{"compound": "Rh2CoCu3Ni2 intermetallic", "space_group": "Fmm2, no. 42", "method": "DFT-PBEsol", "remark": "doubtful: it includes the strain energy of another functional's geometry", "mixing enthalpy with respect to Pmm2 RhCo2Ni and Pmm2 RhCu2Ni [meV/atom]": 41.66}